DFT results

- CdO3Ta in Pm-3m, same cell size and shape as HgTaO3: DFT (PBEsol) calculated VBM–CBM gap 0.0 eV
- F6LaLu in P2/m: PBE0 calculated VBM–CBM gap 9.8 eV
- cubic hafnium pyrovanadate in Pa-3, +1.6% (111) biaxial strain: hybrid DFT (HSE06) calculated VBM–CBM gap 4.0 eV
- ordered KCl0.5Br0.5 in R-3m, -3% biaxial (0001) strain at constant perpendicular cell length: PBE0@PBE calculated VBM–CBM gap 6.8 eV
- GeN8Si3Sn2 in Pm, -1.2% [001] uniaxial strain: HSE06@PBE calculated VBM–CBM gap 3.2 eV
- Ga2SeS in P-6m2: GLLB-SC calculated VBM–CBM gap 2.1 eV
- ordered Sc0.5Al0.5N in P4/mmm, -1% (001) biaxial strain: DFT-LDA calculated VBM–CBM gap 0.6 eV
- Al3P2As in P3m1, -3.6% biaxial strain in the (0001) plane: revPBE calculated VBM–CBM gap 0.9 eV
- La3O6Y in P3m1: HSE06@PBE calculated VBM–CBM gap 5.9 eV
- NiSbTe4 in P2/m, +1.6% (010) biaxial strain: SCAN calculated VBM–CBM gap 0.0 eV
- ClFLi2 in P4/mmm, -1.5% [100] uniaxial strain: GW (G₀W₀@PBE) calculated VBM–CBM gap 9.7 eV
- cubic ClCsO4, -1% [110] uniaxial strain: HSE06@PBE calculated VBM–CBM gap 7.2 eV
- Si4Ti2VZr in Pmmm, P = 20 GPa: DFT (r2SCAN) calculated VBM–CBM gap 0.0 eV
- lanthanum arsenide (LaAs) in Fm-3m, same cell size and shape as LaP: revPBE calculated VBM–CBM gap 0.0 eV
- CsAgO in I4/mmm, started as I4/mmm: DFT (PBEsol) calculated VBM–CBM gap 1.4 eV
- SnZnO2 in P4mm: DFT-LDA calculated VBM–CBM gap 1.4 eV
- AlCrN2W2 in P4mm: DFT (PBE) calculated VBM–CBM gap 0.0 eV
- ZrTi6N7 in C2/m, +1.6% biaxial strain in the (001) plane, other dimensions held: vdW-DF-cx calculated VBM–CBM gap 0.0 eV
- LaLuSc2O6 in I-42m: AM05 calculated VBM–CBM gap 3.4 eV
- AlGa2N4Y in I-4, +1.6% [001] uniaxial strain: HSE06@PBE calculated VBM–CBM gap 3.2 eV
- wurtzite magnesium oxide, +1% (10-10) biaxial strain: HSE06@PBE calculated VBM–CBM gap 5.0 eV [experiment: unstrained MgO (rock-salt, Fm-3m): band gap = 8.0 eV (approximate value)]
- GaN5Sc3Y in R3m, same cell size and shape as YSc3InN5: HSEsol calculated VBM–CBM gap 1.4 eV
- CrGe4Mn3 in R3, -1.2% [0001] uniaxial strain: DFT (PBEsol) calculated VBM–CBM gap 0.0 eV
- SiTa3 in P4_2/n, uniaxial [001] strain of +1.6%, laterally clamped: DFT (r2SCAN) calculated VBM–CBM gap 0.0 eV [experiment: unstrained SiTa3 (A15, Pm-3n): band gap = 0 eV (a metal, no gap)]